Simulation summary

GGA-PBE run on hexagonal Sm₃GeNiS₇ [P6₃, hexagonal] finished: cell parameter a = 10.10 Å, unit cell dimension c = 5.774 Å